{"compound": "Cs2Er2HfTe6", "space_group": "C2/m", "method": "r2SCAN+rVV10", "density of states effective mass for electrons [m₀]": 0.95, "conduction-band effective DOS at room temperature [per cm³]": 2.3e+19, "energy separation to the next conduction band [eV]": 0.24, "m_h* [m₀]": 0.45, "hole DOS mass m_dh [m₀]": 1.2, "effective DOS N_v (T = 300 K) [per cm³]": 3.2e+19}
{"compound": "CsSrDyBr6", "space_group": "P-31c", "method": "HSE06", "remark": "4f levels left out", "theoretical band gap E_g [eV]": 6.0}
{"compound": "K3AgCo2Cl8", "space_group": "P-3m1", "method": "r2SCAN+U+rVV10", "electron band mass [m₀]": 10.00}
{"compound": "Mg4Pd3Zn", "space_group": "P4/mmm", "method": "r2SCAN", "bulk modulus [GPa]": 88}
{"compound": "C22H12S", "space_group": "P2_1", "method": "r2SCAN+rVV10", "average QTAIM atomic volume of C [Å^3]": 10.3, "average QTAIM atomic volume of H [Å^3]": 6.4, "average QTAIM atomic volume of S [Å^3]": 25.3}
{"compound": "Co3Ni2Ga3", "space_group": "Pm", "method": "r2SCAN", "mean atomic volume [Å3/atom]": 12}
{"compound": "Ba4Ge5Si2", "space_group": "P2/m", "method": "r2SCAN", "density of states at the Fermi level [per eV per atom]": 0.39}
{"compound": "MgNi3B2", "space_group": "P6_422", "method": "r2SCAN", "ΔE_f [eV atom⁻¹]": -0.4}